Simulation summary

Within RPBE-D3//r2SCAN+rVV10, Ti(OiPr)4 adsorbed on bare monoclinic HfO2(-111) (associative (non-dissociative) adsorption at 0.57 nm⁻²) (remark: not checked against measurements) is found to have an E$_{ads}$ (negative for stable adsorption) of -2.91 eV. Within rev-vdW-DF2, Sn(NMe2)4 adsorbed on bare NiSi(010), in the setting Pnma, whose b is the shortest axis (associative (non-dissociative) adsorption at 0.44 nm⁻²) (remark: not checked against measurements; the thin slab distorts; the surface is metastable, as it has a lower form; at best metastable, as a reacted form is lower in r2SCAN+rVV10) is found to have an E$_{ads}$ (negative for stable adsorption) of -2.43 eV. Within rev-vdW-DF2, NiCp(NO) adsorbed on Si-terminated NiSi2(111) (remark: this method missed its lab check) is found to have an adsorption energy (negative values indicate binding) of -1.54 eV and a formation energy referenced to solid Ni and gas-phase CH$_4$, NH$_3$, H$_2$O and H$_2$ of 7.65 eV. Within CCSD(T)-corrected RPA+rSE//r2SCAN+rVV10, SiMe3Cl adsorbed on β-Si3N4(0001) with 6.0 NH2 and 6.0 NH per nm² (associative (non-dissociative) adsorption at 0.67 nm⁻²) (remark: not checked against measurements) is found to have an E$_{ads}$ (negative for stable adsorption) of -0.38 eV. H$_2$ on Ir(111) with 1.2 preadsorbed MeCp ligands per nm² (periodic surface cell of 1.61 square nanometres) was studied in optB88-vdW//rev-vdW-DF2 (remark: the same calculation in rev-vdW-DF2 missed its lab check on clean surfaces), where its adsorption energy (negative values indicate binding) equals -0.10 eV. Within ωB97M-V//r2SCAN+rVV10, adsorbed H$_2$S on fluorinated monoclinic-phase ZrO$_2$(001) with a bridging F density of 7.5 nm⁻² (associative (non-dissociative) adsorption at 0.93 nm⁻²) (remark: not checked against measurements) is found to have an E$_{ads}$ (negative for stable adsorption) of -0.84 eV. Within r2SCAN+rVV10, BCl$_3$ adsorbed on the hydroxylated (10$\bar{1}$0) surface of wurtzite ZnO carrying 3.0 terminal OH, 3.0 bridging OH and 3.0 H$_2$O per nm² (associative (non-dissociative) adsorption at 0.75 nm⁻²) (remark: not checked against measurements; at best metastable, as a reacted form is lower in r2SCAN+rVV10; a bond of the surface opens) is found to have an E$_{ads}$ (negative for stable adsorption) of -1.92 eV. SiH$_4$ on α-cristobalite SiO$_2$(101) with 4.9 Si-H/nm² (associative (non-dissociative) adsorption at 0.61 nm⁻²) was studied in ωB97M-V//r2SCAN+rVV10 (remark: not checked against measurements), where its E$_{ads}$ (negative for stable adsorption) equals -0.21 eV. Within rev-vdW-DF2//r2SCAN+rVV10, NH$_2$ adsorbed on H-terminated 4H-SiC(0001), with one H on each top Si atom (associative (non-dissociative) adsorption at 1.02 nm⁻²) (remark: not checked against measurements; at best metastable, as a reacted form is lower in r2SCAN+rVV10) is found to have an E$_{ads}$ (negative for stable adsorption) of -0.14 eV. HF on TiN(111) with the next N layer replaced by a full layer of O (associative (non-dissociative) adsorption at 1.08 nm⁻²) was studied in rev-vdW-DF2 (remark: not checked against measurements; an idealized termination), where its E$_{ads}$ (negative for stable adsorption) equals -0.19 eV. trisilylamine adsorbed on θ-TaN(0001), with a full layer of NH in the places of the next N (associative (non-dissociative) adsorption at 1.12 nm⁻²) was studied in r2SCAN+rVV10 (remark: not checked against measurements; an idealized termination), where its E$_{ads}$ (negative for stable adsorption) equals -0.55 eV. Within rev-vdW-DF2//r2SCAN+rVV10, C$_2$H$_2$ on (2×1) Si$_{0.5}$Ge$_{0.5}$(100) with the dimer dangling bonds saturated by hydrogen, one H per dimer atom (associative (non-dissociative) adsorption at 0.82 nm⁻²) (remark: not checked against measurements; one random arrangement of the alloy; at best metastable, as a reacted form is lower in r2SCAN+rVV10) is found to have an E$_{ads}$ (negative for stable adsorption) of -0.14 eV. trisilylamine adsorbed on bare rutile SnO2(110) (coverage 0.78 per nm², intact) was studied in rev-vdW-DF2//r2SCAN+rVV10 (remark: not checked against measurements; depends on the slab's thickness; at best metastable, as a reacted form is lower in r2SCAN+rVV10), where its E$_{ads}$ (negative for stable adsorption) equals -1.34 eV. Within HSE06-D3//r2SCAN+rVV10, MoCl$_5$ on Si(100)-(2×1) where every dimer carries one NH$_2$ on one atom and one H on the other, the NH$_2$ always on the same side of the row (associative (non-dissociative) adsorption at 0.85 nm⁻²) (remark: not checked against measurements; partly dissociated, with a bond stretched by over 18%; a bond of the surface opens) is found to have an E$_{ads}$ (negative for stable adsorption) of -2.56 eV. Within optB88-vdW//rev-vdW-DF2, Al(C$_2$H$_5$)$_2$F* on Al/Co-terminated CoAl(110) (remark: the same calculation in rev-vdW-DF2 missed its lab check; some starts fell apart, so it may be short-lived) is found to have an adsorption energy (negative values indicate binding) of -1.80 eV and a formation energy w.r.t. Al(s) + CH$_4$(g) + HF(g) + H$_2$(g) of -0.53 eV. H2S adsorbed on fluorinated hexagonal La2O3(0001), with 15.0 F per nm² (associative (non-dissociative) adsorption at 0.83 nm⁻²) was studied in ωB97M-V//r2SCAN+rVV10 (remark: not checked against measurements; one of several forms of this termination; the surface is metastable, as it has a lower form), where its E$_{ads}$ (negative for stable adsorption) equals -0.51 eV. CO$_2$ adsorbed on NH$_2$/NH$_3$-terminated AlN(0001), 3 NH$_2$ and 1 NH$_3$ per 4 top Al atoms (associative (non-dissociative) adsorption at 1.00 nm⁻²) was studied in rev-vdW-DF2//r2SCAN+rVV10 (remark: not checked against measurements; the slab has an unscreened polarization field; at best metastable, as a reacted form is lower in r2SCAN+rVV10), where its E$_{ads}$ (negative for stable adsorption) equals -0.19 eV. Within ωB97M-V//r2SCAN+rVV10, NH$_3$* on bixbyite In$_2$O$_3$(111) fluorinated with 3.4 bridging F per nm² (associative (non-dissociative) adsorption at 0.56 nm⁻²) (remark: not checked against measurements) is found to have an E$_{ads}$ (negative for stable adsorption) of -1.30 eV. Within rev-vdW-DF2, the HI/W(110) adsorption system (remark: this method missed its lab check) is found to have an adsorption energy (negative values indicate binding) of -0.84 eV. Within r2SCAN+rVV10, TiCl$_4$ adsorption on fluorinated rutile-phase TiO$_2$(110) (5.2 F_t and 5.2 F_br per nm²) (associative (non-dissociative) adsorption at 0.87 nm⁻²) (remark: not checked against measurements; depends on the slab's thickness; the surface is metastable, as it has a lower form) is found to have an E$_{ads}$ (negative for stable adsorption) of -0.38 eV. Within rev-vdW-DF2//r2SCAN+rVV10, SiH2Cl2 adsorbed on amorphous InGaZnO4 with 6.9 OH per nm² (coverage 0.86 per nm², intact) (remark: not checked against measurements; one small patch, and a learned potential made the glass; the surface is metastable, as it has a lower form; at best metastable, as a reacted form is lower in r2SCAN+rVV10) is found to have an E$_{ads}$ (negative for stable adsorption) of -0.90 eV. Within r2SCAN+rVV10//rev-vdW-DF2, CH$_3$NCCH$_2$* on ScSi(010) (Sc/Si termination, cell with c < a < b) (remark: the same calculation in rev-vdW-DF2 missed its lab check) is found to have an adsorption energy (negative values indicate binding) of -2.92 eV and a formation energy taking CH$_4$(g), NH$_3$(g) and H$_2$(g) as reference states of 2.78 eV. Within RPBE-D3//r2SCAN+rVV10, H$_2$O adsorbed on GaN(10$\bar{1}$0) carrying a single NH$_2$ on every top-layer Ga and a single H on every top-layer N (associative (non-dissociative) adsorption at 1.01 nm⁻²) (remark: not checked against measurements) is found to have an E$_{ads}$ (negative for stable adsorption) of -0.49 eV. Within optB88-vdW//rev-vdW-DF2, F* on Ru(0001) with 7.9 pre-adsorbed SiF* per nm² (periodic surface cell of 1.02 square nanometres) (remark: the same calculation in rev-vdW-DF2 missed its lab check on clean surfaces; the layer has a lower arrangement that the search missed; the search may have missed a lower arrangement of the layer) is found to have an adsorption energy (negative values indicate binding) of -4.09 eV and an E$_{ads}$ − E$_{ads}$(clean surface), positive if weaker of 0.17 eV. Within r2SCAN+rVV10//rev-vdW-DF2, the C$_2$H$_2$/Co(0001) adsorption system (remark: the same calculation in rev-vdW-DF2 missed its lab check) is found to have an adsorption energy (negative values indicate binding) of -3.12 eV and an E$_f$ (vs. CH$_4$(g), H$_2$(g)) of 1.79 eV. tBuNHNH2 adsorbed on bare Cu(111) (associative (non-dissociative) adsorption at 1.14 nm⁻²) was studied in rev-vdW-DF2 (remark: the same calculation in r2SCAN+rVV10 missed its lab check), where its E$_{ads}$ (negative for stable adsorption) equals -1.11 eV. Ni(iPr-amd)2 adsorbed on Al/Ni-terminated NiAl(110) precovered with 8.5 H per nm² (1.64 nm² cell, iPr-amd: N,N'-diisopropylacetamidinate) was studied in optB88-vdW//rev-vdW-DF2 (remark: the same calculation in rev-vdW-DF2 missed its lab check on clean surfaces), where its adsorption energy (negative values indicate binding) equals -1.46 eV. Within ωB97M-V//r2SCAN+rVV10, aniline adsorbed on a free monolayer of MoS2, with one top S in 16 missing (coverage 0.72 per nm², intact) (remark: not checked against measurements) is found to have an E$_{ads}$ (negative for stable adsorption) of -0.74 eV. Within RPBE//rev-vdW-DF2, SiHI$_3$ on Si-terminated tetragonal WSi$_2$(112) (remark: the same calculation in rev-vdW-DF2 missed its lab check; a pose with a barely broken bond is lower; some starts fell apart, so it may be short-lived) is found to have an adsorption energy (negative values indicate binding) of 0.29 eV and a formation energy taking HI(g), SiH$_4$(g) and H$_2$(g) as reference states of -1.52 eV. Within r2SCAN+rVV10//rev-vdW-DF2, SiCl$_3$N(CH$_3$)$_2$(ads) on hex. MoSi$_2$(10$\bar{1}$1) (Si-term.) (remark: the same calculation in rev-vdW-DF2 missed its lab check) is found to have an adsorption energy (negative values indicate binding) of -0.68 eV and a formation energy with respect to gaseous CH$_4$, NH$_3$, SiH$_4$, HCl and H$_2$ of -1.68 eV. Within r2SCAN+rVV10//rev-vdW-DF2, SiI$_3$OC(CH$_3$)(CHC(CH$_3$)(O)) on CoSi(100), mixed Co/Si termination (remark: the same calculation in rev-vdW-DF2 missed its lab check; a lower, chelated state may have been missed; the slab's lower magnetic state isn't used) is found to have an adsorption energy (negative values indicate binding) of -3.00 eV and a formation energy with respect to gaseous CH$_4$, H$_2$O, SiH$_4$, HI and H$_2$ of 0.49 eV. Within HSE06-D3//r2SCAN+rVV10, TeEt2 adsorbed on hydroxylated α-Al2O3(0001), with 15.3 bridging OH per nm² (coverage 0.73 per nm², intact) (remark: not checked against measurements) is found to have an E$_{ads}$ (negative for stable adsorption) of -0.83 eV.